DFT results

Task: estimate the DFT (PBEsol) result for the Co-Pt compound Co3Pt2 [#164].
Answer: formation energy 0.08 eV per atom

Q: What does PET-OMat-S (machine-learned potential) give for TiPt5P [P4/mmm] (+2% biaxial strain in the (001) plane)?
A: The volume is 15.8 Å³ per atom.

Q: What does MACE-MPA-0 (machine-learned potential) give for MnCr2PbSe6 [R3]?
A: The bulk modulus is 53 GPa.

Q: What does DFT (PBEsol) give for Mg4ZnSeTe4 [#8]?
A: The shear modulus (Hill average) is 13.88 GPa, the Young's modulus (Hill average) is 37.37 GPa, the Poisson's ratio (Hill average) is 0.346, the longitudinal speed of sound in a polycrystal is 3.808 km/s and the transverse speed of sound in a polycrystal is 1.847 km/s.